Calculated properties

Li3SrCuN2 in I41md by r2SCAN shifted to the HSE06 gap => no(589 nm) 2.85, nc(589 nm) 2.66
Hg2SnSe4 in I-42m by r2SCAN+rVV10 shifted to the HSE06 gap => no(589 nm) 3.15, nc(589 nm) 3.31
Sr3Sn2O7 in Cmcm by r2SCAN shifted to the HSE06 gap => a-axis refractive index at 589 nm 1.92, refractive index n along [010] at λ = 589 nm 1.92, nc(589 nm) 1.90
C8H5N5 in P-1 by r2SCAN+rVV10 shifted to the HSE06 gap => RI at 589 nm (28° from the c axis) 1.53, index of refraction at 25° to the a-axis for a wavelength of 589 nm 1.89, refractive index at 589 nm in a direction 34° from the b axis 1.93
RaCaOsO6 in P312 by r2SCAN shifted to the HSE06 gap => no(589 nm) 2.49, nc(589 nm) 2.48
Rb2IF7 in C2/c by r2SCAN shifted to the HSE06 gap => RI at 589 nm (19° from the c axis) 1.64, refractive index n along [010] at λ = 589 nm 1.67, index of refraction at 59° to the a-axis for a wavelength of 589 nm 1.68
Mg2TiTa2O8 in C2/c by r2SCAN+U shifted to the HSE06 gap => refractive index n along [010] at λ = 589 nm 1.85, RI at 589 nm (43° from the c axis) 1.97, index of refraction at 42° to the a-axis for a wavelength of 589 nm 2.26
ordered Mg0.25Cd0.5Zn0.25Te in I-4 by r2SCAN+rVV10 shifted to the HSE06 gap => no(589 nm) 2.91, nc(589 nm) 2.89